Calculated properties

Cd2Sn2SiO8 in C2/m, #12 by LDA (remark: doubtful: it includes the strain energy of another functional's geometry) => formation energy per atom -1.84 eV per atom
Zr3SiAs in Cmcm by PET-OMat-S (machine-learned potential) => Hill shear modulus 38.73 GPa, Young's modulus (Voigt–Reuss–Hill average) 103.9 GPa, polycrystalline Poisson's ratio ν (Hill average) 0.341, longitudinal sound velocity vl (polycrystalline) 5.198 km/s, transverse elastic wave velocity in the polycrystal 2.554 km/s, θD^el 309.1 K
hafnium ruthenium palladium phosphide Hf2RuPdP2 in I-42d, #122 by PBEsol => directional harmonic mean hole mass ⟨1/mh*⟩⁻¹ 0.385 mₑ
antifluorite Mg2Ge in Fm-3m, -1% uniaxial strain along [001] by mTASK => absorption edge at α = 10 μm⁻¹ 3.194 eV, power reflection coefficient at 589 nm 28.86 %, index of refraction at 589 nm 3.321, Im(ñ) at 589 nm 0.000, index of refraction at 193 nm 0.999, Im(ñ) at 193 nm 2.602 [expt.: unstrained Mg2Ge (Fm-3m): refractive index 3.9 (at 550 nm, approximate value)]
tin selenide Sn3Se4 in C2/m, #12, -3% biaxial strain in the (001) plane, other dimensions held by r²SCAN => average nearest-neighbor distance ⟨dNN⟩ 2.771 angstrom, minimum first-shell coordination distance d_min of Se 2.745 angstrom, maximum first-shell Se–neighbour separation r_max 2.990 angstrom
ReIr3 in P63/mmc by PBEsol+SOC => theoretical bandgap energy 0.00 eV
scandium indium aluminum nitride Sc2In3AlN6 in P3m1, #156, +1.2% biaxial strain in the (0001) plane by PET-MAD-S 1.6 (machine-learned potential) => E(ε) − E(0) 4.722 meV/atom, mean in-plane stress σ∥ (positive = tensile) 5.429 GPa
Mn2Ga2Se5 in P-3m1 by BEEF-vdW (remark: not the ground state) => volume 24.9 Å3/atom
hafnium titanium oxide Hf2TiO in Cc, #9 by MACE-MPA-0 (machine-learned potential) => Hill shear modulus 54.59 GPa, Young's modulus (Voigt–Reuss–Hill average) 147.4 GPa, polycrystalline Poisson's ratio ν (Hill average) 0.350, longitudinal sound velocity vl (polycrystalline) 4.671 km/s, transverse elastic wave velocity in the polycrystal 2.244 km/s, θD^el 297.4 K
HgZn3Se3Te in Imm2, #44 by PET-OMAD-S (machine-learned potential) => K0 55 GPa
intermetallic FeCo5Ga2 in I4/mmm, #139 by MS-PBEl => electronic DOS in a window of about ±0.2 eV centered on the Fermi energy 0.676 states/eV per atom, spin polarization near EF -49.91 %, maximum site-projected spin moment 2.894 μ_B
KLiTlAs in R3m by PBEsol+D3(BJ) => volume 26.0 Å3/atom